Compound, Space group, System, Functional, Remark, Result
NbO4Tl, No. 13, -, r2SCAN meta-GGA, -, bulk modulus B 150 GPa
C4NbW3, No. 194, -, r2SCAN meta-GGA, -, enthalpy of formation -0.20 eV per atom
Ac3AsNSb, No. 14, -, r2SCAN+rVV10, -, volume per atom 31.8 Å^3/atom
AsB2P, No. 65, -, r2SCAN meta-GGA, -, modulus of rigidity (G) 119 GPa; E 279 GPa
bismuth(III) sulfide, No. 12, (001) surface plane, r2SCAN+rVV10, -, γ_surf 0.30 J/m^2
KRu4Se2Ta5, No. 123, -, r2SCAN+rVV10, -, volume per atom 17.1 Å^3/atom
InSb2Te4, No. 166, -, r2SCAN+rVV10, -, enthalpy of formation -0.19 eV per atom
CaN16O24UZr22, No. 6, -, r2SCANh, -, magnetization M 0.00 μB/atom
LiS2Sc, No. 166, -, r2SCAN meta-GGA, -, volume per atom 17.9 Å^3/atom
K4Zn2OS3, Cm, -, HSE06 hybrid DFT, -, calculated Eg (direct) 3.52 eV; ρ 2.75 g/cc; energy above the convex hull of competing phases 50 meV/atom
CsDyIr4Ge4, P4/mmm, -, r2SCAN meta-GGA, 4f moments left out, magnetization M 0.00 μB/atom
CdMg3Se4, No. 121, substitutional arsenic on the selenium site (As_Se), "r2SCAN+rVV10, against HSE06's band edges", -, "depth of the donor charge transition level from the CBM 2.40 eV; acceptor energy level EA measured from the top of the valence band 1.34 eV; min(ET − EV, EC − ET) for the deepest defect level 1.34 eV; peak position of the acceptor luminescence band 1.28 eV; classical carrier capture barrier ΔEb 0.89 eV"
GeNd2O5, No. 14, -, HSE06 hybrid DFT, 4f levels left out, calculated band gap Eg 5.68 eV
cation-ordered orthorhombic zinc titanium nitride, -, -, r2SCAN meta-GGA, -, magnetization M 0.00 μB/atom
Br2SiSr8Te5, No. 139, -, HSE06 hybrid DFT, -, calculated band gap Eg 0.51 eV
AlBa4Cu7O6Sc2, No. 44, -, r2SCAN meta-GGA, -, magnetization M 0.00 μB/atom